PbTiO4 in Pc / r2SCAN+rVV10 / volume 12 Å³/atom
Na3Fe5O12 in I41/acd / r2SCAN+U / volume 11 Å³/atom
Au5SbS4 in P1 / r2SCAN+rVV10 / volume 23 Å³/atom
ordered Zr0.25Ti0.75Mn2 in P3m1 / DFT (PBEsol) / volume 13 Å³/atom
Ba2Nb2O5 in I4/mmm / DFT (r2SCAN) / volume 15 Å³/atom
Ti7Si3 in I4 / DFT (r2SCAN) / volume 16 Å³/atom
HfNbMn2 in Fm-3m, no spin / DFT (r2SCAN) / volume 15 Å³/atom
Ti4Mn3Al in R-3m / DFT (r2SCAN) / volume 16 Å³/atom